Simulation summary

HSE06 gives F on the O site in TeOF2 in P2_1 (2a (0.2, 0.54, 0.94)) (remark: further charges may be stable) a charge-state transition level (+1/−1) referenced to the VBM of 3.64 eV and a charge-state transition level (+1/−1) under the CBM of 2.05 eV.

DD-RSH-CAM gives interstitial Sn in MgSn2O5 in Cmcm (remark: further charges may be stable) a charge-state transition level (+4/+2) referenced to the VBM of 3.14 eV, a charge-state transition level (+4/+2) under the CBM of 2.09 eV, a charge-state transition level (+2/+1) referenced to the VBM of 5.04 eV, a charge-state transition level (+2/+1) under the CBM of 0.19 eV, a charge-state transition level (+1/0) referenced to the VBM of 5.18 eV and a charge-state transition level (+1/0) under the CBM of 0.05 eV.

DD-RSH-CAM gives the P vacancy in BaMg2P2 in P-3m1 (remark: further charges may be stable) a charge-state transition level (+3/+2) referenced to the VBM of 0.26 eV, a charge-state transition level (+3/+2) under the CBM of 1.73 eV, a charge-state transition level (+2/+1) referenced to the VBM of 0.74 eV, a charge-state transition level (+2/+1) under the CBM of 1.24 eV, a charge-state transition level (+1/0) referenced to the VBM of 1.96 eV and a charge-state transition level (+1/0) under the CBM of 0.03 eV.

r2SCAN with HSE06 band edges gives interstitial O in ordered Cd0.75Zn0.25O in Pmn2_1 a charge-state transition level (+1/0) referenced to the VBM of 0.78 eV and a charge-state transition level (+1/0) under the CBM of 0.52 eV.

HSE06 predicts that a Sb atom occupying a Te lattice site in PtTeSe4 in C2/m has a charge-state transition level (+1/0) referenced to the VBM of 0.23 eV, a charge-state transition level (+1/0) under the CBM of 0.19 eV, a charge-state transition level (0/−1) referenced to the VBM of 0.37 eV and a charge-state transition level (0/−1) under the CBM of 0.06 eV.

HSE06 gives a N atom occupying an O lattice site next to a Sr atom occupying a La lattice site in A-lanthanum(III) oxide (remark: the host may rearrange around N_O–Sr_La(+2); the host may rearrange around N_O–Sr_La(+1)) a charge-state transition level (+2/+1) referenced to the VBM of 1.88 eV and a charge-state transition level (+2/+1) under the CBM of 3.43 eV.

r2SCAN with HSE06 band edges gives interstitial Zr in NaRhZrO4 in Imma (remark: further charges may be stable) a charge-state transition level (+4/+3) referenced to the VBM of 1.45 eV, a charge-state transition level (+4/+3) under the CBM of 1.63 eV, a charge-state transition level (+3/+2) referenced to the VBM of 1.62 eV and a charge-state transition level (+3/+2) under the CBM of 1.46 eV.

DD-RSH-CAM gives a Sn atom occupying a W lattice site in 2H-tungsten(IV) selenide a charge-state transition level (+1/0) referenced to the VBM of 0.08 eV, a charge-state transition level (+1/0) under the CBM of 1.44 eV, a charge-state transition level (0/−1) referenced to the VBM of 0.61 eV, a charge-state transition level (0/−1) under the CBM of 0.90 eV, a charge-state transition level (−1/−2) referenced to the VBM of 1.17 eV and a charge-state transition level (−1/−2) under the CBM of 0.34 eV.

r2SCAN with HSE06 band edges gives the Ca vacancy in CaMg2As2 in P-3m1 a charge-state transition level (0/−1) referenced to the VBM of 0.03 eV, a charge-state transition level (0/−1) under the CBM of 1.88 eV, a charge-state transition level (−1/−2) referenced to the VBM of 0.11 eV and a charge-state transition level (−1/−2) under the CBM of 1.80 eV.

r2SCAN with HSE06 band edges predicts that a Cr atom occupying a Dy lattice site in cubic dysprosium(III) oxide (8a (0, 0, 0)) (remark: 4f levels left out) has a charge-state transition level (0/−1) referenced to the VBM of 4.63 eV, a charge-state transition level (0/−1) under the CBM of 0.86 eV, a charge-state transition level (−1/−2) referenced to the VBM of 5.45 eV and a charge-state transition level (−1/−2) under the CBM of 0.04 eV.

DD-RSH-CAM gives a Tl atom occupying a Pb lattice site in Pb2B2O5 in P1 (1a (0.57, 0.95, 0.86)) (remark: further charges may be stable) a charge-state transition level (+1/−1) referenced to the VBM of 1.52 eV and a charge-state transition level (+1/−1) under the CBM of 3.19 eV.

DD-RSH-CAM gives Bi on the La site in LaBiO4 in C2/c (remark: further charges may be stable) a charge-state transition level (+2/+1) referenced to the VBM of 1.36 eV, a charge-state transition level (+2/+1) under the CBM of 2.08 eV, a charge-state transition level (+1/0) referenced to the VBM of 1.51 eV and a charge-state transition level (+1/0) under the CBM of 1.92 eV.